DFT results

## interfacial Al at coincident Ru(0001)/low-quartz SiO2(0001) (O-terminated), one impurity atom per 0.82 nm², near-coincidence match of 13:4 surface cells, in-plane rotation 13.9°, misfit accommodated by straining SiO2 -0.9% and -0.9%
r²SCAN results
remark: not checked against measurements; an idealized interface, with no sites tried inside the SiO2; may depend strongly on the coverage; the fracture surfaces are metastable; the bare oxygen-rich face may have a lower form
free-surface segregation energy from a substitutional site in bulk Ru (negative if bound) (solute on the Ru fracture surface): -1.03 eV